Calculated properties

optB88-vdW//rev-vdW-DF2 run on an adlayer of acac on Al/Cu-terminated θ-CuAl2(101), 1.88 nm² cell, acac: acetylacetonate (remark: not checked against measurements) finished: Ē_f per adsorbate (θ = 0.5 nm⁻², zero of energy: CH4(g), H2O(g), H2(g)) = 3.06 eV, Ē_f per adsorbate (θ = 1.1 nm⁻², zero of energy: CH4(g), H2O(g), H2(g)) = 3.06 eV, Ē_f per adsorbate (θ = 1.6 nm⁻², zero of energy: CH4(g), H2O(g), H2(g)) = 3.08 eV, Ē_f per adsorbate (θ = 2.1 nm⁻², zero of energy: CH4(g), H2O(g), H2(g)) = 3.11 eV, Ē_f per adsorbate (θ = 3.2 nm⁻², zero of energy: CH4(g), H2O(g), H2(g)) = 3.30 eV
rev-vdW-DF2 run on O* on Al-terminated D023-ZrAl3(110), cell cross-section 1.47 nm^2 (remark: not checked against measurements; lies above a mixture of thinner and denser layers in rev-vdW-DF2) finished: ΔE_f per adsorbate at 4.1 nm^-2 vs. O2(g), mean = -4.33 eV, ΔE_f per adsorbate at 6.1 nm^-2 vs. O2(g), mean = -4.32 eV
optB88-vdW//rev-vdW-DF2 run on MeCp overlayer on Rh(100), cell cross-section 1.16 nm^2 (remark: not checked against measurements) finished: average formation energy per adsorbed species at 0.9 per square nanometre, relative to CH4 and H2 in the gas phase = 3.67 eV, average formation energy per adsorbed species at 1.7 per square nanometre, relative to CH4 and H2 in the gas phase = 3.72 eV, average formation energy per adsorbed species at 2.6 per square nanometre, relative to CH4 and H2 in the gas phase = 3.95 eV, average formation energy per adsorbed species at 3.4 per square nanometre, relative to CH4 and H2 in the gas phase = 4.35 eV